DFT results

We ran HSE06+D3 on trigonal InGeSe3 (space group P-31m) and found that its net magnetic moment μ is 0.00 Bohr magnetons per atom.

We ran r²SCAN+rVV10 on rhombohedral NdTlTe2 (space group R-3m) (remark: 4f moments left out) and found that its net magnetic moment μ is 0.00 Bohr magnetons per atom.

When V3B2 (space group P4/mbm) is calculated with DFT (LDA), the net magnetic moment μ is 0.00 Bohr magnetons per atom.

When trigonal SnB2O3F2 (space group P31m) is calculated with r²SCAN+rVV10, the net magnetic moment μ is 0.00 Bohr magnetons per atom.

We ran r²SCAN+rVV10 on orthorhombic CdHgAsCl (space group Pmma) and found that its net magnetic moment μ is 0.00 Bohr magnetons per atom.

We ran PBE0 on rhombohedral Hf7HgSrO16 (space group R3) and found that its net magnetic moment μ is 0.00 Bohr magnetons per atom.

When trigonal Ga2AuPt (space group P-3m1) is calculated with DFT-r2SCAN, the net magnetic moment μ is 0.00 Bohr magnetons per atom.

When tetragonal MgKAs (space group P4/nmm) is calculated with DFT-r2SCAN, the net magnetic moment μ is 0.00 Bohr magnetons per atom.